First-principles data

r2SCAN-D4//ωB97X-D3(BJ) run on gas-phase dissociative electron attachment e⁻ + ZnMe(iPr) → ZnMe⁻ + iPr (remark: not checked against measurements) finished: 0 K thermochemical limit for the reaction = 1.68 eV
PBE0-D3(BJ)//ωB97X-D3(BJ) run on gas-phase dissociative ionization e⁻ + SiCl3(NEtMe) → SiCl3 + NEtMe⁺ (rearranged) + 2 e⁻ (remark: not checked against measurements) finished: 0 K thermochemical limit for the reaction = 9.20 eV
ωB97M-V//ωB97X-D3(BJ) run on gas-phase ion-pair formation e⁻ + ZrCl3(NEt2) → ZrCl3⁻ + NEt2⁺ (rearranged) + e⁻ (remark: not checked against measurements; a ground state's spin is unsure) finished: 0 K thermochemical limit for the reaction = 7.51 eV
B2GP-PLYP-D3(BJ)//ωB97X-D3(BJ) run on gas-phase dissociative electron attachment e⁻ + SiCl3(OiPr) → SiCl2(OiPr)⁻ + Cl (remark: not checked against measurements) finished: 0 K thermochemical limit for the reaction = 2.26 eV
ωB97M-V//ωB97X-D3(BJ) run on the gas-phase dissociative electron attachment e⁻ + P(CF3)2 → P(CF3) + CF3⁻ (remark: not checked against measurements) finished: 0 K thermochemical limit for the reaction = 1.04 eV
r2SCAN-D4//ωB97X-D3(BJ) run on ion-pair production in the gas phase (e + InI3 → InI2⁺ + I⁻ + e) (remark: not checked against measurements) finished: 0 K thermochemical limit for the reaction = 6.98 eV
ωB97M-V//ωB97X-D3(BJ) run on ion-pair production in the gas phase (e + LaCl2I → LaClI⁺ + Cl⁻ + e) (remark: not checked against measurements) finished: 0 K thermochemical limit for the reaction = 7.70 eV
CCSD(T)//ωB97X-D3(BJ) run on the gas-phase dissociative electron attachment e⁻ + dmbd → CH3C(CH2)C(CH2)2 + H⁻, parent molecule: 2,3-dimethyl-1,3-butadiene (remark: not checked against measurements) finished: 0 K thermochemical limit for the reaction = 3.14 eV